First-principles data

Formula	Case	Functional	Remark	Result
amorphous HfO2 with 6.7 OH per nm², then modified (added HCl: 0.8 per nm²)	recoil ejection of Cl from the surface, kick along the outward normal to the Cl atom, which has 1 Cl-Hf bond to the surface and lies 1.27 Å below the highest atom, 1.19 nm² cell at 0 K	DFT (r2SCAN)	not checked against measurements; a learned potential made the glass	neutral Cl removal energy at frozen geometry 5.75 eV
Si(100)-(2×1), with one H on each dimer atom, then modified (added HF: 3.4 per nm²)	recoil ejection of F from the surface, kick along the outward normal to the F atom, which has 1 F-Si bond to the surface and is outermost, 1.18 nm² cell at 0 K	RPBE on r2SCAN geometries	the same calculation in r2SCAN missed its lab check on differences between elements' cohesive energies	neutral F removal energy at frozen geometry 6.41 eV